Simulation summary

PET-OMat-S (machine-learned potential) gives AuAg(10-11) (space group R-3m, No. 166) (film thickness 7.5 Å) a surface energy per unit area of 0.80 J/m^2.
GGA-PBE predicts that AgCuAl3(11-20) (space group P3m1, No. 156) (film thickness 8.5 Å) has a surface energy per unit area of 0.79 J/m^2.
LDA gives a sheet of Ga2SeS (space group P-3m1) (2 layers) a conduction band minimum below the vacuum level of 4.20 eV.
rev-vdW-DF2 gives chalcopyrite ZnSnP2 (space group I-42d) a maximum zone-centre vibrational frequency of the computational cell of 334.9 1/cm.